Calculated properties

We ran r²SCAN+rVV10 on a C atom (in a molecule with no bond to the surface; bonded to 2 H and 2 C) of intact adsorbed (2,4-dimethylpentadienyl)(ethylcyclopentadienyl)ruthenium on β-Si3N4(0001) termination carrying 6.0 NH2 + 6.0 NH per nm² (adsorption density 0.67 nm⁻²) and found that its C-H bond length (min) is 1.09 Å, its length of the longest carbon–hydrogen bond is 1.10 Å, its shortest C–C bond is 1.50 Å, its maximum C–C bond length is 1.53 Å and its Δz above the uppermost heavy atom of the adsorbate-free surface is 3.6 Å.